{"compound": "Mn1 Pt3 Si4 Sr2", "space_group": "C222", "system": "substitutional copper impurity at the platinum site (Cu_Pt) (4-fold site), on 1 of 9 sublattice sites", "method": "HSEsol", "density of states within about 0.4 eV of the Fermi level [states/eV per atom]": 0.337, "spin polarisation near the Fermi level [%]": 4.68, "net spin moment of the cell [μB]": 11.54, "largest spin moment on one atom [μB]": 4.089}
{"compound": "La2Pd5Si2", "space_group": "P4/mmm", "system": "neutral Pd-on-La antisite (12-fold site), 36-atom cell", "method": "DFT-r2SCAN", "density of states within about 0.4 eV of the Fermi level [states/eV per atom]": 0.498}
{"compound": "Mg1 Ni1 Sc1", "space_group": "P4/mmm", "system": "neutral interstitial oxygen (O_i), periodic cell with 24 atoms", "method": "DFT-PBEsol", "density of states within about 0.4 eV of the Fermi level [states/eV per atom]": 0.604}
{"compound": "La1 Pd6 Si4", "space_group": "P-6m2", "system": "substitutional germanium impurity at the silicon site (Ge_Si) (9-fold site), on 1 of 12 sublattice sites", "method": "DFT-HSE06", "density of states within about 0.4 eV of the Fermi level [states/eV per atom]": 0.359}
{"compound": "Pt2 S3 Se2 Ta1 Te1", "space_group": "Cm", "method": "rev-vdW-DF2", "density of states within about 0.4 eV of the Fermi level [states/eV per atom]": 0.325, "energy of mixing from TaPt2Se5Te and TaPt2S5Te in the Cm structure [meV/atom]": -28.69}
{"compound": "ordered Mg0.2Zn0.8", "space_group": "C2/m", "system": "substitutional indium impurity at the zinc site (In_Zn) (site 1 of 2), on 1 of 24 sublattice sites", "method": "DFT-PBEsol", "remark": "doubtful", "density of states within about 0.4 eV of the Fermi level [states/eV per atom]": 0.299}
{"compound": "B6 Sc1 V2", "space_group": "P6/mmm", "system": "substitutional manganese impurity at the vanadium site (Mn_V), on 1 of 12 sublattice sites", "method": "r2SCAN+rVV10", "remark": "doubtful: the cells may be in different spin or electronic states, so their differences needn't come from the stated change", "density of states within about 0.4 eV of the Fermi level [states/eV per atom]": 0.242}
{"compound": "Co1 F6 Tl1", "space_group": "R-3", "system": "substitutional germanium impurity at the thallium site (Ge_Tl), on 1 of 4 sublattice sites", "method": "r2SCAN+rVV10", "remark": "doubtful: the run may have ended in a false, metastable or unconverged electronic or spin state", "density of states within about 0.4 eV of the Fermi level [states/eV per atom]": 0.217, "spin polarisation near the Fermi level [%]": -99.97, "largest spin moment on one atom [μB]": 3.085}
{"compound": "In1 Mg7", "space_group": "C2/m", "system": "neutral interstitial nitrogen (N_i), periodic cell with 32 atoms", "method": "TASK", "density of states within about 0.4 eV of the Fermi level [states/eV per atom]": 0.317}
{"compound": "La1 Rh1 Sn5", "space_group": "P4/mmm", "method": "r2SCAN+SOC", "density of states within about 0.4 eV of the Fermi level [states/eV per atom]": 0.465}
{"compound": "Hf1 O8 V3", "space_group": "Cm", "system": "neutral vanadium vacancy (Vac_V) (site 2 of 3), periodic cell with 36 atoms", "method": "r2SCAN+D3(BJ)", "density of states within about 0.4 eV of the Fermi level [states/eV per atom]": 0.078, "spin polarisation near the Fermi level [%]": 75.60, "net spin moment of the cell [μB]": 4, "largest spin moment on one atom [μB]": 0.852}
{"compound": "Pt12GaPbAl2", "space_group": "I4/mmm", "method": "DFT-r2SCAN", "density of states within about 0.4 eV of the Fermi level [states/eV per atom]": 0.528, "energy of mixing from Pt6PbAl and Pt6GaAl in the P4/mmm structure [meV/atom]": 13.57}